Calculated properties

(110) GaAlGe surface (space group F-43m), 11.0 Å thick film by GGA-PBEsol → calculated band-gap energy 0.00 eV